Calculated properties

amorphous indium-gallium oxide (3:1 In:Ga), O atom (bonded to 2 In and 1 Ga at 1.82 to 2.26 Å), non-defective cell, melt-quench realization 6 by r2SCAN with semicore states (remark: such values missed their lab check; a learned potential made the glass) → electric quadrupole coupling constant C_Q of the O-17 nucleus 4.95 MHz
h-BN [P63/mmc], Be on B's site next to a vacancy of N, at the measured lattice, charge -2, atom: N with 2 B at 1.40 to 1.41 Å and 1 Be at 1.60 Å, 1.6 Å from the defect by PBEsol ΔSCF on r2SCAN geometries (remark: such values missed their lab check) → binding-energy shift of the N 1s photoemission peak from its position in the defect-free material -3.16 eV